Calculated properties

## Li2BrCl (space group P4/mmm, tetragonal)
MACE-MPA-0 (machine-learned potential) results
mixing enthalpy with respect to Fm-3m LiBr and Fm-3m LiCl: 12.80 meV per atom

## wurtzite boron nitride (10-10) surface, t_film = 11.0 Å
MS2 results
remark: doubtful: it includes the strain energy of another functional's geometry
E_surf: 2.24 J/m2

## YBiSSe2 (space group R3m, rhombohedral)
optB86b-vdW results
directionally averaged hole effective mass (harmonic mean): 0.843 m_e

## PtPb (10-10) surface (space group P63/mmc, hexagonal), t_film = 3.8 Å
DFT-PBE results
density of states within about 0.2 eV of the Fermi energy: 0.669 states/eV per atom

## InGaN2 (010) surface (space group Pmc21, orthorhombic), t_film = 17.5 Å
MACE-MPA-0+D3(BJ) (machine-learned potential) results
E_surf: 1.68 J/m2

## Cu (space group Fm-3m), (001) surface, 14.5 Å film
DFT-PBE results
average nearest-neighbor distance: 2.550 Å
geometric slab thickness excluding atomic radii: 12.65 Å
smallest interatomic separation: 2.532 Å

## C15 ZrV2 (space group Fd-3m, cubic), neutral Zr vacancy defect (Va(Zr)), 24 atoms per supercell
LAK results
density of states within about 0.4 eV of the Fermi energy: 1.406 states/eV per atom

## TiCrN2 (110) surface (space group P4/mmm, tetragonal), t_film = 4.2 Å
DFT-PBEsol results
average nearest-neighbor distance: 1.971 Å
geometric slab thickness excluding atomic radii: 2.282 Å
smallest interatomic separation: 1.953 Å

## aluminum nitride (10-10) surface, t_film = 10.8 Å
PBEsol+D3(BJ) results
remark: doubtful: it includes the strain energy of another functional's geometry
E_surf: 2.78 J/m2

## wurtzite indium(III) antimonide (11-20) surface, t_film = 11.4 Å
WC results
remark: doubtful: it includes the strain energy of another functional's geometry
E_surf: 0.38 J/m2

## HfZrTi2O8 (space group Pm, monoclinic)
DFT-PBEsol results
lattice parameter along the a axis: 6.131 Å
lattice parameter b: 3.851 Å
c lattice constant: 9.337 Å

## tungsten telluride, substitutional Br impurity at the Te site (Br(Te)) (site 1 of 2) in a sheet, 6.25% Br doping
DFT-PBEsol results
thickness excluding van der Waals radii: 4.192 Å
average bond length at the dopant site (3 nearest neighbors): 2.735 Å
relative variation of the area per atom: -0.299 %